{"formula": "triclinic NiO24P6V3", "sg": "P1, triclinic", "xc": "r2SCAN+U", "electron mass (at 2° from c) [m_e]": 1.0, "electron mass (at 2° from a) [m_e]": 1.3}
{"formula": "tetragonal Ag4Ba5Mg4", "sg": "I4/m, tetragonal", "xc": "r2SCAN meta-GGA", "reflectance (450 nm) [%]": 57, "reflectance (550 nm) [%]": 64, "reflectance (633 nm) [%]": 65, "reflectance (650 nm) [%]": 64}